HSE06 gives a substitutional titanium impurity at the silicon site (TiSi) in β-Si3N4 (charge -1, spin 1/2, about Cs symmetry, nucleus: Si with 4 N at 1.67 to 1.74 Å, 3.13 Å from the atom with the most spin) (remark: the isotropic part lacks core polarization) an isotropic hyperfine interaction with the ²⁹Si nucleus of -19.2 MHz and a ²⁹Si anisotropic hyperfine parameter b (with A∥ = a + 2b) of -1.30 MHz.
HSE06 gives Fe on Si's site in 4H-SiC (P63mc) (4H polytype, charge -1, spin 5/2, on the hexagonal site of Si, about C3v symmetry, nucleus: Si with 4 C at 1.85 to 1.89 Å, 3.09 Å from the atom with the most spin, mean of 3 alike) (remark: the isotropic part lacks core polarization) an isotropic hyperfine interaction with the ²⁹Si nucleus of -4.16 MHz and a ²⁹Si anisotropic hyperfine parameter b (with A∥ = a + 2b) of -0.59 MHz.
HSE06 predicts that a substitutional molybdenum impurity (MoSi) in Si-I (charge -1, spin 1/2, about D2d symmetry, nucleus: Si with 4 Si at 2.35 to 2.36 Å, 7.71 Å from the atom with the most spin, mean of 4 alike) (remark: the isotropic part lacks core polarization) has an isotropic hyperfine interaction with the ²⁹Si nucleus of -1.59 MHz and a ²⁹Si anisotropic hyperfine parameter b (with A∥ = a + 2b) of -0.10 MHz.
r2SCAN on HSE06 geometries predicts that a germanium–silicon divacancy (VGe–VSi) in zinc blende SiGe (an ordered alloy, charge +1, spin 1/2, about Cs symmetry, nucleus: Si with 3 Ge at 2.39 to 2.40 Å, with the most spin) (remark: the isotropic part lacks core polarization) has an isotropic hyperfine interaction with the ²⁹Si nucleus of -290 MHz and a ²⁹Si anisotropic hyperfine parameter b (with A∥ = a + 2b) of -43.8 MHz.
HSE06 predicts that a fluorine–vacancy defect pair (FO–VSi) in α-quartz SiO2 (P3_221) (charge -2, spin 1/2, about C1 symmetry, nucleus: Si with 4 O at 1.58 to 1.66 Å, 3.54 Å from the atom with the most spin) (remark: HSE06, which gave the structure, may spread the hole too far; the isotropic part lacks core polarization) has an isotropic hyperfine interaction with the ²⁹Si nucleus of -6.54 MHz and a ²⁹Si anisotropic hyperfine parameter b (with A∥ = a + 2b) of -4.18 MHz.
r2SCAN on HSE06 geometries gives a substitutional copper impurity at the silicon site (CuSi) in Si2N2O (Cmc2_1) (charge -2, spin 1/2, about C1 symmetry, nucleus: Si with 1 O at 1.64 Å and 3 N at 1.65 to 1.74 Å, 2.93 Å from the atom with the most spin) (remark: the isotropic part lacks core polarization) an isotropic hyperfine interaction with the ²⁹Si nucleus of 6.04 MHz and a ²⁹Si anisotropic hyperfine parameter b (with A∥ = a + 2b) of 0.55 MHz.